Computed values

CoNi2Zn4 (I4/mmm) by DFT (r2SCAN) → ΔHf -0.1 eV/atom
YCrSeO6 (P-31c, no. 163) by r2SCAN+U → ΔHf -2.2 eV/atom
Cr2NiPd8 (C2/m, no. 12) by DFT (r2SCAN) → ΔHf -0.1 eV/atom
LaSc2Fe (P4/mmm, no. 123) by DFT (r2SCAN) → ΔHf 0.1 eV/atom